Calculations on LiSrAs (space group P213) with r²SCAN yield a net magnetic moment μ of 0.00 μ_B/atom.
With DFT (HSE06), we obtain for Fe2CrO4 (space group Imma, No. 74) (start: HSE06) a bandgap of the HSE06 calculation used as input to G0W0 of 1.54 eV.